Calculated properties

When a neutral Ge vacancy in SnGeSi6 in Pmm2 (32-atom cell) is calculated with r²SCAN, the avg. 1NN radial relaxation around the defect (+ outward, − inward) is -0.100 Å and the largest displacement of a host atom is 0.141 Å.